At the DFT (LDA) level, the hcp indium (0001) surface (13.2 Å film) (remark: doubtful: it includes the strain energy of another functional's geometry) shows a specific surface energy of 0.51 J m-2. In experiments on In (I4/mmm), the mean surface energy is 0.6 J/m².